Computed values

With r²SCAN shifted to the HSE06 gap, we obtain for PrGdCu2O2S2 in No. 99 a refractive index at 589 nm (across c) of 2.70 and a refractive index at 589 nm (along c) of 2.55.